First-principles data

When MgHgTe2 [P-4m2, #115] is calculated with BLYP, the lowest optical phonon at the zone centre (negative if imaginary) is 28.63 cm⁻¹. We ran r²SCAN on ZnInF6 [R-3, #148] (sheared by +1.8% between the [0001] and [1-100] axes) and found that its lowest optical phonon at the zone centre (negative if imaginary) is 112.0 cm⁻¹. When Ir3Al5 [P2/m, #10] is calculated with HSE06, the lowest optical phonon at the zone centre (negative if imaginary) is 42.61 cm⁻¹. When Hf3C2N [P-3m1, #164] (sheared by +5.4% between the [0001] and [1-100] axes) is calculated with r²SCAN, the lowest optical phonon at the zone centre (negative if imaginary) is 98.04 cm⁻¹. We ran PET-MAD-S 1.6 (machine-learned potential) on Ga2Al4PNAs4 [Cm] (+3% shear strain between [001] and [010]) and found that its lowest optical phonon at the zone centre (negative if imaginary) is 82.71 cm⁻¹. We ran PET-OMat-S (machine-learned potential) on K2Au2Se3S [Amm2, #38] and found that its lowest optical phonon at the zone centre (negative if imaginary) is 11.72 cm⁻¹. When PtSiP2 [P-4m2, #115] is calculated with LDA, the lowest optical phonon at the zone centre (negative if imaginary) is 119.8 cm⁻¹. We ran r²SCAN on Y2ScInN4 [P4/mmm, #123] (under biaxial strain of -1.5% in the (001) plane) and found that its lowest optical phonon at the zone centre (negative if imaginary) is -187.7 cm⁻¹.